Simulation summary

Crystal & Symmetry & System & Method & Remark & Result \\
\hline
AuRbSe & Cmcm, #63 & neutral Rb vacancy (V$_{\mathrm{Rb}}$), under +1.6% of biaxial strain in the (100) plane, 24-atom cell & SCAN & doubtful: the moment doesn't fit the electron count, so bands are partly filled on this k-mesh & net magnetic moment of the simulation cell (spin only) 0.780 μ_B; maximum spin magnetic moment on a single atom 0.070 μ_B \\
Hf4SSe6Te & Pm & neutral Se vacancy (site 1 of 6), 24-atom cell & PBE+D3(BJ) & doubtful: the moment doesn't fit the electron count, so bands are partly filled on this k-mesh & net magnetic moment of the simulation cell (spin only) 1.425 μ_B; maximum spin magnetic moment on a single atom 0.229 μ_B \\
cubic calcium fluoride & - & In atom occupying a Ca lattice site (In$_{\mathrm{Ca}}$), 1 in 8 & PBE & doubtful & net magnetic moment of the simulation cell (spin only) 1 μ_B; maximum spin magnetic moment on a single atom 0.885 μ_B \\
ordered Ta$_{1.5}$Nb$_{0.5}$O$_5$ & Pm, #6 & neutral Nb interstitial (Nb$_{\mathrm{i}}$), 28-atom cell & r2SCAN & doubtful & net magnetic moment of the simulation cell (spin only) 1 μ_B \\
GeSi2O6 & C2 & Bi substituting for Ge, 1 in 4 & r2SCAN & - & net magnetic moment of the simulation cell (spin only) 1 μ_B; maximum spin magnetic moment on a single atom 0.135 μ_B \\
GaS & - & Cd substituting for Ga in a sheet, 1 in 18 & PW91 & - & net magnetic moment of the simulation cell (spin only) 1 μ_B; maximum spin magnetic moment on a single atom 0.230 μ_B \\
O$_9$Pb$_2$SrTi$_3$ & P4mm, #99 & vanadium atom occupying a Ti lattice site (site 1 of 3), 8.33% V & PBE & - & net magnetic moment of the simulation cell (spin only) 0.916 μ_B \\
silica & P1, #1 & B atom occupying a Si lattice site (B$_{\mathrm{Si}}$) (site 3 of 4), 1 in 8 & PBE & - & net magnetic moment of the simulation cell (spin only) 1 μ_B; maximum spin magnetic moment on a single atom 0.308 μ_B \\
Ba$_3$O$_9$Sn$_2$Zr & P4/mmm, #123 & K atom occupying a Ba lattice site (K$_{\mathrm{Ba}}$) (site 1 of 2), 1 in 6 & PBEsol & doubtful & net magnetic moment of the simulation cell (spin only) 0.312 μ_B; maximum spin magnetic moment on a single atom 0.020 μ_B \\
GaIn$_3$SSe$_3$ & P3m1, #156 & Hg atom occupying a Ga lattice site (Hg$_{\mathrm{Ga}}$), 1 in 4 & LDA & doubtful & net magnetic moment of the simulation cell (spin only) 0.000 μ_B; maximum spin magnetic moment on a single atom 0.000 μ_B \\
HfZrN2I2 & R3m & neutral N vacancy (next to 1 Hf and 3 Zr), 24-atom cell & PBEsol & doubtful: the moment doesn't fit the electron count, so bands are partly filled on this k-mesh & net magnetic moment of the simulation cell (spin only) 0.556 μ_B; maximum spin magnetic moment on a single atom 0.118 μ_B \\
SSeSn & C2, #5 & Al atom occupying a Sn lattice site (Al$_{\mathrm{Sn}}$) (next to 2 S and 4 Se), 1 in 8 & r2SCAN & - & net magnetic moment of the simulation cell (spin only) 0.992 μ_B; maximum spin magnetic moment on a single atom 0.146 μ_B \\
FeMnO$_7$V$_2$ & C2, #5 & neutral O vacancy (Vac$_{\mathrm{O}}$) (site 4 of 4), 33-atom cell & PBE & - & net magnetic moment of the simulation cell (spin only) 27 μ_B; maximum spin magnetic moment on a single atom 3.867 μ_B \\
indium monotelluride & P6$_3$/mmc, #194 & P atom occupying a Te lattice site (P$_{\mathrm{Te}}$), 1 in 16 & PBEsol+D3 & doubtful & net magnetic moment of the simulation cell (spin only) 0.018 μ_B; maximum spin magnetic moment on a single atom 0.001 μ_B \\
ordered Ge$_{0.5}$Si$_{2.5}$N$_4$ & Pm, #6 & O atom occupying a N lattice site (O$_{\mathrm{N}}$) (site 5 of 8), 1 in 16 & PBEsol & doubtful & net magnetic moment of the simulation cell (spin only) 0.322 μ_B; maximum spin magnetic moment on a single atom 0.030 μ_B \\
ZrSiC2 & R3m & neutral Si vacancy, 28-atom cell & PBEsol & doubtful: the moment doesn't fit the electron count, so bands are partly filled on this k-mesh & net magnetic moment of the simulation cell (spin only) 2.183 μ_B; maximum spin magnetic moment on a single atom 0.195 μ_B \\
Al$_2$InO$_6$Sc & R3, #146 & neutral In vacancy (V$_{\mathrm{In}}$), 40-atom cell & LAK & - & net magnetic moment of the simulation cell (spin only) 3 μ_B; maximum spin magnetic moment on a single atom 0.536 μ_B \\
Cr$_2$GeSiTe$_6$ & R3, #146 & Sn atom occupying a Cr lattice site (Sn$_{\mathrm{Cr}}$) (site 1 of 2), 1 in 6 & rev-vdW-DF2 & - & net magnetic moment of the simulation cell (spin only) 14.09 μ_B; maximum spin magnetic moment on a single atom 3.034 μ_B \\
Li2MnN2 & P-3m1 & O substituting for N, 1 in 18 & PBEsol & - & net magnetic moment of the simulation cell (spin only) 26 μ_B; maximum spin magnetic moment on a single atom 2.410 μ_B \\
Al$_3$GaO$_8$Zn$_2$ & R$\bar{3}$m, #166 & neutral Al vacancy (V$_{\mathrm{Al}}$), 28-atom cell & PBEsol & - & net magnetic moment of the simulation cell (spin only) 3 μ_B; maximum spin magnetic moment on a single atom 0.427 μ_B \\
CrO3 & Ama2 & V substituting for Cr, 12.5% V & LDA & - & net magnetic moment of the simulation cell (spin only) 1 μ_B; maximum spin magnetic moment on a single atom 0.675 μ_B \\
Bi$_2$GeSe$_4$ & R3m, #160 & Li atom occupying a Ge lattice site (Li$_{\mathrm{Ge}}$), 1 in 4 & LDA & doubtful & net magnetic moment of the simulation cell (spin only) 0.001 μ_B; maximum spin magnetic moment on a single atom 0.000 μ_B \\
As$_2$KMg$_2$Na & P4mm, #99 & neutral K vacancy (V$_{\mathrm{K}}$), 24-atom cell & PBE & doubtful & net magnetic moment of the simulation cell (spin only) 0.000 μ_B; maximum spin magnetic moment on a single atom 0.000 μ_B \\
CdInO$_4$Sc & R3m, #160 & neutral Cd vacancy (V$_{\mathrm{Cd}}$), 28-atom cell & vdW-DF-C09 & - & net magnetic moment of the simulation cell (spin only) 2 μ_B; maximum spin magnetic moment on a single atom 0.439 μ_B \\